Computed values

MACE-MPA-0 (machine-learned potential) predicts that Pb2Sn4S3Se3 in P2/m (+0.8% biaxial strain in the (001) plane) has a strain energy E_s of 0.576 meV per atom and an average of the two in-plane principal stresses (tension taken as positive) of 0.421 GPa.

GGA-PBEsol gives ZnSeO3 in Pbca (+2.25% uniaxial strain along [100]) a strain energy E_s of 1.225 meV per atom, a uniaxial stress (tension positive) of 1.481 GPa and an orientationally averaged effective hole mass (harmonic average) of 3.056 m0.

SevenNet-0 (machine-learned potential) gives CrNbS2O10 in P4, tetragonal (ε_[100] = +1%, uniaxial) (remark: doubtful: the cells may differ in a second way, such as a distortion that only some of them made, so their differences needn't come from the stated change) a strain energy E_s of 2.698 meV per atom and a uniaxial stress (tension positive) of 0.366 GPa.

PET-MAD-S 1.6 (machine-learned potential) gives orthorhombic zinc germanium nitride ((001) in-plane biaxial strain of +1%, no out-of-plane cell relaxation) a strain energy E_s of 3.069 meV per atom and an average of the two in-plane principal stresses (tension taken as positive) of 4.236 GPa.

SevenNet-0 (machine-learned potential) gives Co3Pt2Ni3 in Pm, monoclinic (ε_[010] = +1.5%, uniaxial) a strain energy E_s of 1.811 meV per atom and a uniaxial stress (tension positive) of 3.013 GPa.

LDA predicts that Ge2Ga2Te5 in R3m, rhombohedral ((0001) in-plane biaxial strain of -0.75%) has a strain energy E_s of 0.939 meV per atom and an average of the two in-plane principal stresses (tension taken as positive) of -0.753 GPa.

SevenNet-l3i5 (machine-learned potential) gives Pd2Ni2SiGe3 in Pm, monoclinic ((001) in-plane biaxial strain of +1%) a strain energy E_s of 0.574 meV per atom and an average of the two in-plane principal stresses (tension taken as positive) of 0.599 GPa.

GGA-PBE predicts that FeNiB2 in Pmc21, orthorhombic (ε_[100] = -1.5%, uniaxial) has a strain energy E_s of 2.056 meV per atom and a uniaxial stress (tension positive) of -4.604 GPa.

MACE-MPA-0 (machine-learned potential) predicts that KTaO3 in Pm-3m (+0.8% biaxial strain in the (001) plane) has a strain energy E_s of 2.131 meV per atom and an average of the two in-plane principal stresses (tension taken as positive) of 3.204 GPa.

GGA-PBEsol gives ZrTaC2 in Pmm2, orthorhombic ((001) in-plane biaxial strain of -0.75%) (remark: doubtful) a strain energy E_s of 2.652 meV per atom.

GGA-PBE predicts that In2GaAlN4 in Pm (+3% biaxial strain in the (010) plane) has a strain energy E_s of 22.20 meV per atom and an average of the two in-plane principal stresses (tension taken as positive) of 8.620 GPa.

MACE-MPA-0+D3(BJ) (machine-learned potential) gives sodium manganese dioxide (NaMnO2) in P-1, triclinic ((001) in-plane biaxial strain of -3%, no out-of-plane cell relaxation) a strain energy E_s of 22.41 meV per atom and an average of the two in-plane principal stresses (tension taken as positive) of -11.62 GPa.

EAM (force field) predicts that Fe6PtCo in P4/mmm (+3% biaxial strain in the (110) plane, other dimensions held) has a strain energy E_s of 26.61 meV per atom and an average of the two in-plane principal stresses (tension taken as positive) of 11.48 GPa.

MACE-MPA-0 (machine-learned potential) predicts that titanium monosilicide (TiSi) in Cmmm, orthorhombic (ε_[001] = -2.4%, uniaxial) has a strain energy E_s of 3.355 meV per atom and a uniaxial stress (tension positive) of -3.076 GPa.

GGA-PBE gives SnZrGe2Si2N8 in Pm, monoclinic ((010) in-plane biaxial strain of -1.5%) a strain energy E_s of 5.668 meV per atom and an average of the two in-plane principal stresses (tension taken as positive) of -4.504 GPa.

rev-vdW-DF2 gives WOSe in P-6m2, hexagonal (ε_[0001] = -3%, uniaxial) a strain energy E_s of 2.770 meV per atom and a uniaxial stress (tension positive) of -1.709 GPa.

GGA-PBEsol predicts that GaAl7As4Sb4 in Cm, monoclinic ((100) in-plane biaxial strain of +3%) has a strain energy E_s of 18.52 meV per atom and an average of the two in-plane principal stresses (tension taken as positive) of 3.667 GPa.

PET-OMat-S (machine-learned potential) predicts that Sn3Si5 in Cm, monoclinic (ε_[100] = -1.2%, uniaxial) has a strain energy E_s of 1.229 meV per atom and a uniaxial stress (tension positive) of -1.281 GPa.

PET-OMat-S (machine-learned potential) predicts that BST50 (BaSrTi2O6) in I4mm, tetragonal ([100]–[001] shear strain: +5.4%) (remark: doubtful: the cells may differ in a second way, such as a distortion that only some of them made, so their differences needn't come from the stated change) has a strain energy E_s of 8.389 meV per atom and a shear stress of 4.567 GPa.

GGA-PBEsol predicts that In2GaAlO6 in R3, rhombohedral ((0001) in-plane biaxial strain of -4.5%, no out-of-plane cell relaxation) has a strain energy E_s of 77.73 meV per atom and an average of the two in-plane principal stresses (tension taken as positive) of -28.24 GPa.

GFN1-xTB (tight binding) predicts that NbW6 in Fmmm, orthorhombic (ε_[001] = -1%, uniaxial) has a strain energy E_s of 1.875 meV per atom and a uniaxial stress (tension positive) of -3.734 GPa.

PBE+D3(BJ) gives CuSnO2 in P4mm, tetragonal (ε_[001] = +1.5%, uniaxial) (remark: doubtful) a strain energy E_s of -0.213 meV per atom.

GGA-PBEsol predicts that Pb7SnS4Se4 in Cmmm (-1% biaxial strain in the (100) plane) has a strain energy E_s of 1.891 meV per atom and an average of the two in-plane principal stresses (tension taken as positive) of -1.108 GPa.

GGA-PBEsol gives TaNb7N8 in Fmm2, orthorhombic (ε_[001] = -3%, uniaxial) a strain energy E_s of 16.38 meV per atom and a uniaxial stress (tension positive) of -16.45 GPa.